At the RPBE ΔSCF on r²SCAN+rVV10 geometries level, a C atom (bonded to H and 2 C, and to Al of the surface) of intact adsorbed phenol on bare (110) face of RuAl (surface coverage 1.00 nm⁻²) (remark: not checked against measurements) shows a core-level C 1s binding-energy shift (relative to C bonded to H and 2 C in gaseous phenol, a mean over 2 such atoms, after adding the adsorbate-free surface's work function) of -1.25 eV.

At the RPBE//r²SCAN+rVV10 level, a neutral Pb atom on Ge's site in bare germanium (001) wafer surface, 2×1 reconstructed (in-plane supercell area 1.28 nm²) (remark: r2SCAN+rVV10 missed its lab check; includes a rearrangement of the surface) shows a segregation energy from the ninth atomic layer to the third atomic layer (under a dimer row) (negative if favourable) of -0.29 eV and a segregation energy from the ninth atomic layer to the fourth atomic layer (under a dimer row) (negative if favourable) of -0.09 eV.

According to LAK on r²SCAN geometries, an O atom (bonded to 1 In, 1 Ga and 2 Zn; to 1 In, 1 Ga and 1 Zn without the defect; 3.20 Å from the defect) at an O vacancy holding one H (charge -1; as H on metal; the missing O was bonded to 1 In, 1 Ga and 2 Zn; nearest metals Ga at 1.9 Å, Zn at 2.1 Å, In at 2.4 Å, Zn at 2.6 Å and In at 3.3 Å) in amorphous In-Ga-Zn oxide (In:Ga:Zn = 1:1:4) (remark: such values missed their lab check; a learned potential made the glass; it may ionize in a larger cell; metals trap two of the electrons, and in HSE06 such forms are almost never as stable as charge +1; the sign means little, as η is near 1) has a quadrupole coupling C_Q of ¹⁷O of -3.07 MHz.

At the transition-state theory on r²SCAN+rVV10 level, the reaction O-WF4(OH)* + H2O → O-WF3(OH)2* + HF (co-reactant's ligand exchange; following O-H* + WF6 → O-WF5* + HF and then O-WF5* + H2O → O-WF4(OH)* + HF; the grafted W is bonded to one O of the surface) on (101) face of α-cristobalite (SiO2) bearing 4.9 single silanols (≡Si–OH) per square nanometre (A_cell = 1.63 nm²) (remark: this method missed its lab check on barriers) shows a log10 of the rate of crossing the barrier in s⁻¹ (from the gas at 1 Torr, per free site, 100 °C) of -4.2, a log10 of the rate of crossing the barrier in s⁻¹ (from the gas at 1 Torr, per free site, 200 °C) of -3.1, a log10 of the rate of crossing the barrier in s⁻¹ (from the gas at 1 Torr, per free site, 300 °C) of -2.3, a log10 of the rate of crossing the barrier in s⁻¹ (from the gas at 1 Torr, per free site, 400 °C) of -1.7, a log10 of the rate constant of crossing the barrier in s⁻¹ (from the adsorbed state, 100 °C) of -3.6 and a log10 of the rate constant of crossing the barrier in s⁻¹ (from the adsorbed state, 200 °C) of -0.2.

At the RPBE//r²SCAN+rVV10 level, the reaction O-SnMe3* + H2O → O-SnMe2(OH)* + CH4 (co-reactant's ligand exchange; following O-H* + SnMe4 → O-SnMe3* + CH4; the grafted Sn is bonded to one O of the surface) on bixbyite-structure In2O3(111) surface hydroxylated with 3.4 bridge-bonded OH per nm² (in-plane supercell area 1.78 nm²) (remark: not checked against measurements) shows an adsorption energy before reaction (negative if bound) of -0.43 eV, a reaction energy (from the separated reactants to the separated products) of -0.71 eV, a reaction energy (from the separated reactants to the separated products, at the best site found) of -0.93 eV, a reaction energy (from the separated reactants to the adsorbed products, before desorption) of -0.57 eV and a desorption energy of the gaseous product of -0.14 eV.

At the r²SCAN+rVV10 level, a substrate-free film of 6 cation layers cut parallel to (10-10) from a wurtzite-type ZnO crystal (P63mc) (bare 2×1 slab cell with 2 N on O sites and 1 vacant O site per 34 Å² cell, dopants in the outermost cation layer) (remark: not checked against measurements) shows a mean number of cations bound to N of 4, a mean bond length of N of 1.890 Å, a mean Bader charge of N of -1.44 e, a shortest distance from N to N of 3.05 Å, a shortest distance from N to O vacancy of 3.20 Å and a mean change in the bond vectors far from the dopants of 0.01 Å.

At the r²SCAN on HSE06 geometries level, Cl on O's site next to Nb on Zr's site in monoclinic ZrO2 (space group P21/c) (charge +1, spin 1/2, on the O site with 3 Zr at a mean 2.09 Å, about C1 symmetry, nucleus: O with 2 Zr at 2.08 to 2.10 Å and 1 Nb at 2.11 Å, 2.11 Å from the atom with the most spin) (remark: in a test radical the isotropic part was over 25% off the all-electron value) shows an isotropic ¹⁷O hyperfine coupling a of -2.68 MHz and an axial ¹⁷O hyperfine coupling b (A∥ = a + 2b) of -4.82 MHz.

At the DD-r²SCAN level, the In(Hf)–H(i) pair in monoclinic hafnium oxide (spin-polarized, total moment 1 μB at charge state -1 and 0 μB at charge state -2, not the lowest-energy structure but a metastable one at charge state -1) (remark: one charge is never the lowest (negative U); the pair isn't bound at some charges) shows a transition level above valence band (-1/-2) of 3.39 eV and a transition level below conduction band (-1/-2) of 3.19 eV.

According to optB88-vdW on rev-vdW-DF2 geometries, an ordered monolayer of the phosphonic acid C4H11O3P (R-PO(OH)2 → RPO3H* + ½ H2, R = butyl) on bare ZrN(100) (4.77 molecules per nm², 1 per cell) (remark: this kind of calculation missed its lab check; such changes were mostly too negative; noisy by about 0.05 eV) has a change in work function on coating of 0.23 eV.

At the LAK on r²SCAN geometries level, a Ga atom (bonded to 5 O at 1.85 to 2.05 Å) in a-GaZnO (Ga:Zn = 5:1) (undefected host, quenched structure no. 8) (remark: such values missed their lab check; a learned potential made the glass) shows a quadrupole coupling C_Q of ⁷¹Ga of 4.7 MHz.

According to LAK on r²SCAN geometries, a Ga atom (bonded to 4 O at 1.80 to 1.89 Å) in amorphous Ga-Zn oxide (Ga:Zn = 1:1) (defect-free, quenched sample 6) (remark: such values missed their lab check; a learned potential made the glass) has a quadrupole coupling C_Q of ⁷¹Ga of 9.1 MHz.

At the r2SCAN level, Ti_Ni at the (111) twin boundary of MnP-type NiSi (Ni substitutional site, 0.8 Å off the boundary plane, 1 solute/1.14 nm²) (remark: not checked against measurements) shows a segregation energy from a substitutional site in bulk NiSi (negative if bound) of -1.10 eV.

At the r²SCAN+rVV10 level, Pt_3/CH3–Si(111) (one CH3 on each top-layer Si atom) (lowest-energy isomer identified, without surface reaction) (remark: this method missed its lab check; may include a change of the surface itself; includes the cost of undoing the adatoms' reaction with the surface; includes a change of depth between the clusters; includes a reaction with the surface; rests on an intact structure that is metastable against reacting with the surface) shows an energy to detach one atom as an isolated adatom of 1.07 eV.

According to RPBE//rev-vdW-DF2, the reaction HCHO* → CH2* + O* on Ir(111) precovered with 1.9 (MeCp) per nm² (1.61 nm² cell) (remark: not checked against measurements; an adsorbed state may be short-lived) has a reaction energy (each species adsorbed separately) of 0.01 eV.

According to HSE06, H at an interstitial site in amorphous In-W oxide (In:W = 5:1 at. ratio) (electron chemical potential at the CBM, ½H2 as the reservoir) (remark: a learned potential made the glass; the activation energy is too high, to judge by measurements on In-Ga-Zn oxides) has a standard deviation over samples of the lowest formation energy plus long-range migration barrier (charge +1) of 0.12 eV.

At the r²SCAN+rVV10//rev-vdW-DF2 level, the reaction CoCp(CO)2(g) + 5/2 SiH2I2(g) → CoSi2(s) + CpH(g) + 1/2 SiI2(g) + 2 CO(g) + 4 HI(g) (remark: this method missed its lab check, putting depositions too far uphill) shows an electronic reaction energy of 3.66 eV, a reaction free energy with each gas at 1 bar (200 °C) of 0.94 eV, a reaction free energy with each gas at 1 bar (300 °C) of 0.42 eV and a reaction free energy with each gas at 1 bar (400 °C) of -0.08 eV.